Calculated properties

Cr$_2$Ba$_3$S$_6$ (R$\bar{3}$c) was studied in r²SCAN, where its hole mass (in the ab plane) equals 1.7 m_e and its hole mass (along c) equals 2.7 m_e.
AmGe(PO4)2 (C2/m) was studied in r²SCAN, where its hole mass (along b) equals 19 m_e.
Within r2SCAN+rVV10, MoCs$_3$Se$_3$ (C2/m) is found to have a hole mass (at 6° from a) of 2.1 m_e, a hole mass (along b) of 3.5 m_e and a hole mass (at 6° from the normal to the ab plane) of 4.0 m_e.
Within r2SCAN+U, Tl3FeF6 (P21/c) is found to have a hole mass (at 4° from c) of 1.8 m_e, a hole mass (along b) of 2.1 m_e and a hole mass (at 4° from the normal to the bc plane) of 5.9 m_e.